Computed values

Calculations on the (10-12) surface of Zr4SiC2 [P63/mmc] with r2SCAN yield a surface energy of 1.89 J/m2.

With r²SCAN+rVV10, we obtain for the (112) facet of BiIn₂Mg [P4/mmm] (remark: perhaps lowered by a distortion) a surface energy of 0.49 J/m2.

Calculations on the (310) facet of Cr₃IrN [Pm-3m] with r2SCAN yield a surface energy of 2.35 J/m2.

Calculations on the (113) facet of Bi₃HgLi₄ [P4/mmm] with r²SCAN+rVV10 yield a surface energy of 0.53 J/m2.

Calculations on the (110) facet of tausonite (O₃SrTi) with r2SCAN (remark: may be polar) yield a surface energy of 3.70 J/m2.

Calculations on the (11-1) facet of Al₂GaINa₄O₁₂Si₃ [Cc] with r2SCAN (remark: perhaps lowered by a distortion) yield a surface energy of 1.01 J/m2.

With r²SCAN+rVV10, we obtain for the (001) facet of C₃NbTi₅ [C2/m] a surface energy of 2.95 J/m2.

With r²SCAN+rVV10, we obtain for the (210) facet of Hg₄S₃Se [P-43m] a surface energy of 0.40 J/m2.

Calculations on the (010) facet of FO₆SbTa₂ [Imma] with r2SCAN (remark: perhaps lowered by a distortion) yield a surface energy of 0.42 J/m2.

Calculations on the (021) facet of NTi₃Zr [Cmcm] with r2SCAN yield a surface energy of 1.96 J/m2.

Calculations on the (11-20) facet of Mg₄Se₅Zn [R3m] with r²SCAN+rVV10 yield a surface energy of 0.60 J/m2.

Calculations on the (0001) facet of rhombohedral DyFO with r2SCAN yield a surface energy of 0.54 J/m2.

Calculations on the (110) facet of O₇Sr₃Zr₂ [I4/mmm] with r2SCAN yield a surface energy of 1.03 J/m2.

With r2SCAN, we obtain for the (001) facet of O₈Ta₃V [Cm] a surface energy of 0.95 J/m2.

With r2SCAN, we obtain for the (110) facet of BaTe₃Zr [Pnma] a surface energy of 0.39 J/m2.

With r²SCAN+rVV10, we obtain for the (001) facet of KLaNb₂O₇ [Amm2] a surface energy of 0.37 J/m2.

With r2SCAN, we obtain for the (100) facet of Li₂Se₃Si [Cmc2₁] a surface energy of 0.23 J/m2.

With r²SCAN+rVV10, we obtain for the (0001) facet of As₂Cu₄Na [R-3m] a surface energy of 0.61 J/m2.

Calculations on the (11-20) facet of C14 Be₂Mo [P6₃/mmc] with r²SCAN+rVV10 yield a surface energy of 3.51 J/m2.

Calculations on the (010) surface of DyTaN2 [Pnma] with r2SCAN yield a surface energy of 2.18 J/m2.

With r2SCAN, we obtain for the (111) surface of half-Heusler MnPtSn [F-43m] a surface energy of 1.04 J/m2.

With r²SCAN+rVV10, we obtain for the (111) surface of TiNiSb [F-43m] a surface energy of 1.40 J/m2.

With r2SCAN, we obtain for the (102) facet of Be₂CuGaSe₄ [I-42m] a surface energy of 0.48 J/m2.

Calculations on the (100) facet of BaLi₄Pd₂ [P4₂/mnm] with r2SCAN yield a surface energy of 0.63 J/m2.

Calculations on the (10-11) facet of Cu₂P₂Sc [P-3m1] with r2SCAN yield a surface energy of 0.80 J/m2.

With r2SCAN, we obtain for the (310) facet of Cd₂Zn [Fm-3m] a surface energy of 0.45 J/m2.

Calculations on the (131) facet of C₂TaZr₂ [C2/c] with r2SCAN yield a surface energy of 2.03 J/m2.

Calculations on the (100) facet of Ni₄ScSn [F-43m] (spin-restricted) with r2SCAN yield a surface energy of 1.76 J/m2.

With r2SCAN, we obtain for the (102) surface of Fe5GeB2 [I4/mcm] a surface energy of 2.06 J/m2.

With r2SCAN, we obtain for the (101) surface of FeSn2 [I4/mcm] a surface energy of 0.75 J/m2.

With r²SCAN+rVV10, we obtain for the (210) facet of BeCd₃Te₄ [P-43m] a surface energy of 0.47 J/m2.

With r2SCAN, we obtain for the (01-15) facet of Cu₁₅Li₂Pr₂ [R-3m] a surface energy of 1.37 J/m2.